First-principles data

[PBE] rhombohedral BaGa2ZrO6 (R32, rhombohedral) (remark: doubtful: it includes the strain energy of another functional's geometry): formation energy = -2.23 eV/atom